Computed values

r²SCAN+rVV10 with HSE06 band edges run on La2Zr2O7(110)/InNbO4(110) stack finished: valence offset (film less substrate) = 0.35 eV, conduction offset (film less substrate) = 1.03 eV
HSE06 run on type-B NiSi2 contact on Si(111), NiSi2(111)∥Si(111), with P dopant atoms on interfacial Si sites, 1.95×10¹⁴ per cm² (remark: a lone dopant may differ; an idealized interface; the same calculation in r2SCAN failed its lab check) finished: segregation energy (from the interior of Si) = -0.58 eV, segregation energy (from the interior of NiSi2) = -0.85 eV, partition energy (inside NiSi2 less inside Si) = 0.26 eV, shift of the electron barrier (doped less clean) = -0.71 eV